Calculated properties

formula, case, theory, remark, final-state (screening) contribution to the O 1s binding energy shift from the substrate line [eV]
hydroxylated wurtzite ZnO(0001) surface with 5.6 OH per nm² in bridge sites, "surface O atom (bonded to H and 2 Zn; accepting an H bond from O; 0.2 Å above the adsorbate-free surface's top heavy atom) beside the adsorbed product of the step O-InMe2* + H2O → O-InMe(OH)* + CH4 (earlier: InMe3 binds at O-H and loses Me as CH4), coverage 0.92 × 10¹⁴ cm⁻²", r2SCAN ΔSCF on r2SCAN+rVV10 geometries, "its lab check passed, but had no case like this; the slab has an unscreened polarization field; the product may have lower forms", 1.02